{"compound": "monoclinic ordered Co3Al2.5Ga1.5", "space_group": "No. 6", "system": "Pm-ordered, unlike-pair fraction 50%", "method": "PET-OMat-S (machine-learned potential)", "energy measured from that of the Pm ordering with an unlike-pair fraction of 75% [meV per atom]": 0.898}